With RPBE against the same mixture relaxed again, we obtain for cubic InNaFr2Cl6 (Fm-3m, no. 225) (compare: mixture) a RPBE reaction energy for formation from the competing phases of 4 meV atom⁻¹.